Simulation summary

| compound | system | functional | remark | log10 of the site-normalized net reaction rate in s⁻¹ at 150 °C, with competing channels neglected | log10 of the site-normalized net reaction rate in s⁻¹ at 250 °C, with competing channels neglected | log10 of the site-normalized net reaction rate in s⁻¹ at 350 °C, with competing channels neglected |
|---|---|---|---|---|---|---|
| Ru(0001) (clean surface) | reaction Ru(acac)3 → C15H20O6Ru* + H* (by C-H scission; Ru(acac)3 = tris(acetylacetonato)ruthenium) at a full inhibitor layer of acetic acid (bound by AcOH → C2H3O2* + ½ H2; 7.6 per nm²), less one molecule per cell,, 1.57 nm² cell, gas at 10 Pa | transition-state theory on rev-vdW-DF2//r2SCAN+rVV10 | not checked against measurements; assumes that the H is carried off; with estimated vibrations | -10.9 | -10.1 | -9.6 |
| amorphous SiO2 with 4.1 OH/nm² | reaction O-[C10H23Si]* + HfCp(NMe2)3 → O-Hf(C5H5)(NMe2)2* + [C10H23Si]NMe2 (HfCp(NMe2)3 = (cyclopentadienyl)tris(dimethylamido)hafnium) at a full inhibitor layer of (dimethylamino)dimethyl(octyl)silane (bound by SiMe2(nOct)(NMe2) + H* → SiC10H23* + C2H7N; 2.8 per nm²), less one molecule per cell,, 1.45 nm² cell, gas at 10 Pa | transition-state theory on rev-vdW-DF2//r2SCAN+rVV10 | not checked against measurements; one patch of a glass that a learned potential made; the reference layer relaxed to a lower form; the slab has a lower form; with estimated vibrations | -33.4 | -28.1 | -24.6 |